Computed values

With r2SCAN meta-GGA, we obtain for thorium dodecaboride (Fm-3m) a per-atom electron population of the occupied Th(6d) states of 2.4, a thorium 6d band centre (filled states only, Fermi level at zero) of -4.96 eV, a per-atom electron population of the occupied Th(5f) states of 0.7, a thorium 5f band centre (filled states only, Fermi level at zero) of -2.77 eV, a per-atom electron population of the occupied B(2p) states of 2.3 and a boron 2p band centre (filled states only, Fermi level at zero) of -4.92 eV. Calculations on Rb3Na2CuP2 (P63/mmc) with r²SCAN+rVV10 yield an average net Bader charge per Rb atom of 0.68 e, an average net Bader charge per Na atom of 0.78 e, an average net Bader charge per Cu atom of -0.20 e and an average net Bader charge per P atom of -1.71 e. Calculations on CsMnS2 (C2/c) with r²SCAN+rVV10 yield an average net Bader charge per Cs atom of 0.83 e, an average net Bader charge per Mn atom of 1.18 e and an average net Bader charge per S atom of -1.01 e. With r²SCAN+U, we obtain for Sc2TiVO6 (R3) a density of states effective mass for electrons of 23 mₑ, an effective DOS N_c (T = 300 K) of 2.8e+21 cm^-3, a gap to the next-higher conduction band in the same spin channel of 0.01 eV, an effective mass of holes of 6.0 mₑ, a hole DOS effective mass of 8.2 mₑ and a 300 K effective density of valence-band states N_V of 5.9e+20 cm^-3. With r²SCAN+rVV10, we obtain for recoil-free γ-ray resonance absorption by tin-119 in Sc2SnPo4 (C2/m) a chemical isomer shift of tin relative to SnO2 or CaSnO3 of 3.65 mm/s, a Mössbauer quadrupole splitting of tin of -0.10 mm/s, a principal EFG component V_zz at the Sn site of 1.17 ×10²¹ V/m² and a tin electric field gradient (EFG) asymmetry parameter of 0.32. With r2SCAN meta-GGA, we obtain for Hf6Co5 (Immm) a N(E_F) including spin-orbit coupling of 0.51 per eV per atom and an E_coh with spin-orbit coupling of 5.67 eV per atom. Calculations on germania (Pna2_1) with r2SCAN meta-GGA yield an elastic constant C11 of 45.5 GPa, an elastic constant C12 of 12.4 GPa, an elastic constant C13 of 5.3 GPa, an elastic constant C22 of 39.1 GPa, an elastic constant C23 of 8.6 GPa and an elastic constant C33 of 52.8 GPa. With r²SCAN+rVV10, we obtain for Ba3PrInS6 (R-3c) a density of states effective mass for electrons of 0.54 mₑ, an effective DOS N_c (T = 300 K) of 1e+19 cm^-3, an energy difference between the first and second conduction bands of 0.17 eV, an effective mass of holes of 2.3 mₑ, a hole DOS effective mass of 7.2 mₑ and a 300 K effective density of valence-band states N_V of 4.9e+20 cm^-3. Calculations on BaCuOsO5 (C2/c) with r²SCAN+U yield a total magnetic moment per atom of 0.00 μB per atom. With r2SCAN meta-GGA, we obtain for CrFePd6 (P4/mmm) a maximum sphere-projected spin moment of 3.58 μB. Calculations on Fr2LiCmI6 (Fm-3m) with r²SCAN+rVV10 yield a total magnetic moment of 0.00 μB per formula unit. Calculations on Cu12Zn3Si (P4/mmm) with r2SCAN meta-GGA yield a worst-axis ρ_0λ of 9.55 ×10⁻¹⁶ Ω m².